First-principles data

We ran r2SCAN+rVV10 on an N atom (bonded to 2 C and Zr, and to Mo of the surface; one of 3 alike) of intact adsorbed Zr(NEtMe)4 on clean Mo(110) surface (surface coverage 0.65 nm⁻²) and found that its bond length N-C is 1.47 Å, its bond length N-Zr is 2.19 Å, its bond length N-Mo (to the surface) is 2.32 Å and its height above the adsorbate-free surface's top heavy atom is 2.5 Å.

When an N atom (in C10H24N3W; bonded to C and W) of reacted W(NtBu)2(NMe2)2 (split into C10H24N3W (on Al and N) and C2H6N (on Al)) on bare AlN(10-10) surface (surface coverage 0.59 nm⁻²) is calculated with r2SCAN+rVV10 (remark: other products may be lower), the bond length N-C is 1.44 Å, the bond length N-W is 1.73 Å and the height above the adsorbate-free surface's top heavy atom is 2.9 Å.

We ran r2SCAN+rVV10 on an N atom (bonded to 2 C and Si) of intact adsorbed SiH3(NMe2) on H-covered Ru(0001) (θ = 1 ML, fcc sites) (surface coverage 0.99 nm⁻²) and found that its bond length N-C is 1.46 Å, its bond length N-Si is 1.76 Å and its height above the adsorbate-free surface's top heavy atom is 2.7 Å.

We ran r2SCAN+rVV10 on an N atom (in a molecule with no bond to the surface; bonded to 2 C and Hf; accepting an H bond from N; one of 4 alike) of intact adsorbed Hf(NMe2)4 on β-Si3N4(0001) slab terminated by 6.0 NH2 and 6.0 NH per square nanometer of surface (surface coverage 0.67 nm⁻²) and found that its bond length N-C is 1.45 Å, its bond length N-Hf is 2.04 Å, its hydrogen-bond length from H to its acceptor (accepted from N) is 2.34 Å and its height above the adsorbate-free surface's top heavy atom is 3.0 Å.

When an N atom (bonded to 2 C and Si) of intact adsorbed SiMe2(NMe2)2 on bare Cu2O(111) surface (surface coverage 0.81 nm⁻²) is calculated with r2SCAN+rVV10 (remark: another termination may be more stable; the surface is metastable, as it has a lower form), the bond length N-C is 1.46 Å, the bond length N-Si is 1.73 Å and the height above the adsorbate-free surface's top heavy atom is 2.2 Å.

When an N atom (bonded to 2 C and Ti; one of 2 alike) of intact adsorbed Ti(NMe2)4 on bare GaN(10-10) surface (surface coverage 1.01 nm⁻²) is calculated with r2SCAN+rVV10 (remark: partly dissociated, with a bond stretched by over 18%), the bond length N-C is 1.45 Å, the bond length N-Ti is 1.92 Å and the height above the adsorbate-free surface's top heavy atom is 3.5 Å.

When an N atom (in C4H12N2Ti; bonded to 2 C and Ti; accepting an H bond from O; one of 2 alike) of the adsorbed product of the step O-H* + O-Ti(NMe2)3* → (O)2Ti(NMe2)2* + HNMe2 (earlier: Ti(NMe2)4 binds at O-H and loses NMe2 as HNMe2) on hydroxylated hexagonal La2O3(0001) surface at a coverage of 10.0 OH nm⁻² (surface coverage 0.83 nm⁻²) is calculated with r2SCAN+rVV10 (remark: one of several forms of this termination; the surface is metastable, as it has a lower form; the product may have lower forms), the bond length N-C is 1.44 Å, the bond length N-Ti is 1.97 Å, the hydrogen-bond length from H to its acceptor (accepted from O) is 1.96 Å and the height above the adsorbate-free surface's top heavy atom is 2.3 Å.

When an N atom (in C4H13N2O3Si; bonded to 2 C and Si; accepting an H bond from O) of the adsorbed product of the step O-SiH(NMe2)2* + O3 → O-Si(NMe2)2(OOOH)* (earlier: SiH(NMe2)3 binds at O-H and loses NMe2 as HNMe2) on low-cristobalite SiO2 (101) facet terminated by single silanols at 4.9/nm² (surface coverage 0.61 nm⁻²) is calculated with r2SCAN+rVV10 (remark: the product may have lower forms), the bond length N-C is 1.47 Å, the bond length N-Si is 1.73 Å, the hydrogen-bond length from H to its acceptor (accepted from O) is 1.67 Å and the height above the adsorbate-free surface's top heavy atom is 1.7 Å.